{"formula": "BSe (boron monoselenide)", "sg": "No. 164", "xc": "r2SCAN+rVV10", "total energy with respect to the R-3m structure [meV per atom]": 3.12}
{"formula": "Y2C (yttrium hypocarbide)", "sg": "No. 63", "xc": "MACE-MPA-0 (machine-learned potential)", "total energy with respect to the R-3m structure [meV per atom]": 51.25}
{"formula": "ordered SrSe0.5Te0.5", "sg": "No. 160", "xc": "SG4", "total energy with respect to the R-3m structure [meV per atom]": 66.17}